Relaxed structures from a DFT study of interstitial Cr in MgZn7Se8 (F-43m)

They can include metastable forms and reference structures, such as a clean host or a free molecule. Learned potentials proposed many of the starting structures, and made any amorphous part.

A periodic cell (CrMg4Se32Zn28, charge +1, net moment 5 μB), relaxed in DD-RSH-CAM:
65
Lattice="0 11.4043 0 -11.4043 0 0 0 0 11.4043" pbc="T T T"
Zn -8.562 2.834 0.031
Zn -2.862 2.831 0.023
Mg -5.711 5.68 0.021
Zn -8.565 8.531 0.024
Mg -11.401 11.398 0.022
Zn -5.798 0.065 0.111
Zn -11.334 5.598 0.106
Zn -2.861 8.534 0.109
Se -9.96 1.432 1.472
Se -4.271 1.42 1.46
Se -7.156 4.238 1.465
Se -1.448 4.246 1.462
Se -9.979 7.12 1.458
Se -4.274 7.12 1.48
Se -7.149 9.945 1.459
Se -1.44 9.954 1.47
Zn -5.723 2.832 2.87
Zn -0.003 2.832 2.872
Zn -8.562 5.674 2.869
Zn -2.863 5.681 2.875
Zn -5.71 8.532 2.875
Zn -0.015 8.537 2.87
Zn -8.563 11.388 2.873
Zn -2.857 11.378 2.871
Se -7.163 1.431 4.272
Se -1.445 1.421 4.281
Se -9.958 4.23 4.269
Se -4.274 4.242 4.285
Se -7.149 7.119 4.286
Se -1.446 7.12 4.263
Se -9.975 9.95 4.286
Se -4.273 9.948 4.266
Zn -11.33 0.066 5.639
Zn -5.799 5.594 5.638
Zn -2.862 8.53 5.641
Zn -8.562 2.831 5.721
Zn -2.856 2.833 5.728
Mg -11.397 5.682 5.708
Zn -8.562 8.536 5.73
Mg -5.711 11.398 5.711
Se -4.337 7.052 7.097
Se -1.376 10.015 7.094
Se -9.972 1.416 7.159
Se -4.271 1.44 7.161
Se -7.15 4.247 7.163
Se -1.435 4.231 7.154
Se -9.956 7.122 7.161
Se -7.16 9.953 7.153
Zn -2.862 0.061 8.578
Zn -5.707 2.832 8.576
Zn -0.012 2.83 8.573
Zn -2.855 5.592 8.569
Zn -8.566 5.683 8.576
Zn -11.331 8.534 8.58
Zn -5.799 8.531 8.574
Cr -2.862 8.541 8.561
Zn -8.557 11.378 8.574
Se -7.146 1.421 9.989
Se -1.447 1.44 9.988
Se -9.977 4.247 9.988
Se -4.27 4.225 9.987
Se -7.17 7.119 9.99
Se -1.386 7.057 10.049
Se -9.952 9.95 9.99
Se -4.34 10.008 10.054

A periodic cell (CrMg4Se32Zn28, net moment 4 μB), relaxed in DD-RSH-CAM:
65
Lattice="0 11.4043 0 -11.4043 0 0 0 0 11.4043" pbc="T T T"
Mg -0.015 0.04 0.002
Zn -8.566 2.88 0.003
Zn -8.673 8.577 0.028
Zn -5.82 0.091 0.053
Zn -2.811 8.596 0.103
Se -9.954 1.466 1.447
Se -4.302 1.455 1.43
Se -7.138 4.259 1.432
Se -1.459 4.275 1.41
Se -10.021 7.105 1.432
Se -4.277 7.161 1.427
Se -7.181 9.973 1.416
Se -1.393 9.994 1.5
Zn -2.881 0.014 2.83
Zn -0.019 2.859 2.831
Zn -8.567 5.685 2.818
Zn -2.889 5.699 2.824
Zn -11.363 8.57 2.849
Zn -5.731 8.554 2.827
Zn -8.565 0.02 2.858
Zn -5.733 2.836 2.85
Se -1.455 1.441 4.249
Se -9.955 4.237 4.227
Se -4.297 4.253 4.229
Se -1.395 7.118 4.15
Se -7.181 7.15 4.24
Se -4.28 9.961 4.224
Se -7.138 1.417 4.272
Se -9.974 9.989 4.276
Zn -2.808 8.516 5.527
Zn -0.002 0.035 5.649
Zn -5.809 5.635 5.59
Zn -8.564 2.826 5.672
Zn -2.882 2.855 5.676
Mg -0.018 5.681 5.652
Zn -8.583 8.564 5.712
Mg -5.733 11.334 5.754
Se -4.083 6.861 6.818
Se -9.978 1.408 7.1
Se -4.279 1.457 7.129
Se -1.394 4.185 7.1
Se -7.17 4.269 7.11
Se -10.013 7.14 7.111
Se -1.457 9.992 7.096
Se -7.203 9.908 7.185
Zn -11.362 2.839 8.52
Zn -5.726 2.855 8.537
Zn -8.663 5.65 8.504
Zn -2.815 5.581 8.493
Cr -3.48 8.638 8.455
Zn -0.001 8.551 8.535
Zn -8.581 11.385 8.528
Zn -2.808 0.156 8.575
Zn -5.919 8.375 8.722
Se -7.181 1.453 9.944
Se -4.279 4.256 9.93
Se -10.014 9.982 9.944
Se -1.397 1.539 9.968
Se -10.022 4.26 9.983
Se -1.469 7.129 9.954
Se -7.417 7.023 10.063
Se -4.084 10.272 10.234
Zn -2.892 2.861 11.392
Mg -5.724 5.731 11.358
Zn -0.028 5.689 11.401

A periodic cell (CrMg4Se32Zn28, net moment 4 μB), relaxed in DD-RSH-CAM with forces of up to 0.14 eV/Å left:
65
Lattice="0 11.4043 0 -11.4043 0 0 0 0 11.4043" pbc="T T T"
Zn -2.844 2.858 0.005
Se -4.464 7.418 1.237
Se -1.28 4.189 1.34
Se -4.272 1.426 1.422
Se -9.941 1.456 1.423
Se -9.967 7.144 1.413
Se -7.21 10.051 1.385
Se -7.114 4.271 1.454
Se -1.424 9.972 1.454
Zn -2.732 5.589 2.733
Zn -2.849 0.003 2.846
Zn -8.582 5.713 2.847
Zn -5.78 8.72 2.821
Zn -8.626 11.395 2.843
Zn -5.742 2.731 2.887
Zn -11.352 2.831 2.852
Cr -5.204 5.725 2.948
Zn -11.401 8.543 2.858
Se -1.439 7.143 4.218
Se -7.236 1.389 4.261
Se -1.4 1.42 4.263
Se -9.939 4.254 4.256
Se -7.125 7.147 4.29
Se -9.991 9.967 4.282
Se -4.253 9.976 4.253
Se -4.517 3.991 4.61
Mg -5.694 0.031 5.696
Zn -8.572 2.835 5.714
Mg -0.002 5.721 5.669
Zn -2.854 8.517 5.655
Zn -8.575 8.595 5.743
Zn -0.011 11.382 5.708
Zn -2.753 2.773 5.794
Zn -5.779 5.675 5.875
Se -10 1.414 7.131
Se -4.276 7.138 7.136
Se -9.98 7.166 7.132
Se -7.138 9.977 7.148
Se -1.453 9.958 7.103
Se -4.241 1.424 7.185
Se -7.219 4.248 7.205
Se -1.413 4.273 7.163
Zn -5.693 2.85 8.546
Zn -2.848 5.704 8.55
Zn -0.023 8.56 8.535
Zn -8.555 0.007 8.552
Zn -11.402 2.844 8.571
Zn -8.622 5.721 8.551
Zn -5.7 8.57 8.554
Zn -2.846 11.382 8.55
Se -1.466 1.444 9.941
Se -4.24 4.25 9.942
Se -7.211 7.181 9.893
Se -9.978 9.965 9.929
Se -7.118 1.43 9.973
Se -9.964 4.268 9.975
Se -1.415 7.127 9.976
Se -4.275 10.001 9.96
Mg -5.732 5.739 11.284
Zn -5.696 0.004 11.399
Mg -0.002 0.02 11.388
Zn -8.542 2.846 11.387
Zn -11.363 5.707 11.381
Zn -8.572 8.569 11.377
Zn -2.79 8.625 11.353

A periodic cell (CrMg4Se32Zn28, charge +1, net moment 5 μB), relaxed in HSE06:
65
Lattice="0 11.4043 0 -11.4043 0 0 0 0 11.4043" pbc="T T T"
Se -9.911 1.442 1.43
Se -4.308 1.365 1.353
Se -7.15 4.248 1.427
Se -1.351 4.32 1.355
Se -9.946 7.131 1.411
Se -4.23 7.167 1.433
Se -1.426 9.926 1.426
Se -7.117 9.957 1.413
Zn -11.307 2.84 2.834
Zn -5.76 2.841 2.829
Cr -2.839 2.842 2.836
Zn -8.534 5.693 2.833
Zn -2.83 5.767 2.833
Zn -11.379 8.544 2.832
Zn -5.684 8.544 2.835
Zn -2.83 11.315 2.831
Zn -8.532 11.391 2.832
Se -7.154 1.442 4.235
Se -9.915 4.246 4.236
Se -7.117 7.129 4.25
Se -1.43 7.167 4.232
Se -4.234 9.928 4.235
Se -1.355 1.366 4.308
Se -4.308 4.319 4.312
Se -9.944 9.961 4.253
Zn -8.534 2.844 5.687
Mg -11.377 5.706 5.69
Zn -8.531 8.542 5.69
Zn -2.832 8.545 5.685
Mg -5.689 11.394 5.691
Zn -2.827 2.841 5.763
Zn -5.767 5.78 5.77
Zn -11.299 11.306 5.77
Se -9.946 1.42 7.115
Se -7.115 4.264 7.117
Se -4.248 7.131 7.118
Se -9.921 7.158 7.148
Se -7.143 9.937 7.144
Se -1.411 9.959 7.118
Se -4.233 1.441 7.155
Se -1.424 4.249 7.152
Zn -11.379 2.84 8.532
Zn -5.686 2.843 8.535
Zn -8.532 5.699 8.534
Zn -2.832 5.695 8.534
Zn -11.378 8.545 8.537
Zn -5.688 8.544 8.533
Zn -8.534 11.388 8.536
Zn -2.829 11.393 8.535
Se -7.114 1.421 9.949
Se -1.43 1.444 9.916
Se -4.237 4.248 9.915
Se -9.948 4.264 9.947
Se -1.407 7.129 9.947
Se -7.145 7.158 9.922
Se -9.923 9.935 9.924
Se -4.249 9.961 9.946
Zn -2.835 2.845 11.308
Zn -11.299 5.777 11.301
Zn -5.77 11.304 11.299
Zn -8.531 2.841 11.38
Mg -5.689 5.707 11.38
Zn -8.535 8.544 11.379
Zn -2.83 8.542 11.381
Mg -11.378 11.394 11.379

A periodic cell (CrMg4Se32Zn28, charge +1, net moment 5 μB), relaxed in DD-RSH-CAM:
65
Lattice="0 11.4043 0 -11.4043 0 0 0 0 11.4043" pbc="T T T"
Se -9.917 1.433 1.422
Se -4.309 1.364 1.353
Se -7.144 4.257 1.418
Se -1.35 4.321 1.354
Se -9.946 7.129 1.41
Se -4.24 7.162 1.425
Se -1.417 9.932 1.417
Se -7.117 9.957 1.412
Zn -11.298 2.84 2.834
Zn -5.77 2.841 2.83
Cr -2.837 2.842 2.835
Zn -8.534 5.696 2.833
Zn -2.83 5.777 2.833
Zn -11.376 8.545 2.831
Zn -5.687 8.544 2.835
Zn -2.831 11.305 2.831
Zn -8.532 11.388 2.831
Se -7.15 1.433 4.244
Se -9.92 4.253 4.244
Se -1.422 7.162 4.242
Se -4.242 9.931 4.244
Se -1.354 1.365 4.309
Se -4.308 4.318 4.312
Se -7.116 7.128 4.251
Se -9.945 9.962 4.254
Zn -8.534 2.844 5.69
Mg -11.375 5.707 5.689
Zn -8.531 8.543 5.689
Zn -2.833 8.546 5.688
Mg -5.688 11.393 5.69
Zn -2.828 2.841 5.773
Zn -5.762 5.774 5.764
Zn -11.305 11.312 5.765
Se -9.947 1.419 7.114
Se -7.115 4.265 7.117
Se -1.416 4.259 7.147
Se -4.249 7.13 7.117
Se -9.929 7.151 7.142
Se -7.135 9.945 7.137
Se -1.41 9.959 7.118
Se -4.243 1.433 7.152
Zn -11.377 2.84 8.532
Zn -5.688 2.844 8.536
Zn -8.532 5.698 8.534
Zn -2.832 5.698 8.534
Zn -11.379 8.546 8.537
Zn -5.687 8.544 8.532
Zn -8.534 11.389 8.536
Zn -2.829 11.39 8.535
Se -7.112 1.42 9.949
Se -1.422 1.435 9.922
Se -9.949 4.265 9.948
Se -4.245 4.256 9.919
Se -1.407 7.128 9.947
Se -7.138 7.152 9.93
Se -9.929 9.941 9.931
Se -4.251 9.962 9.947
Zn -2.835 2.846 11.3
Zn -11.303 5.773 11.306
Zn -5.765 11.31 11.306
Zn -8.53 2.841 11.378
Mg -5.688 5.708 11.378
Zn -8.535 8.545 11.38
Zn -2.83 8.542 11.378
Mg -11.375 11.393 11.376
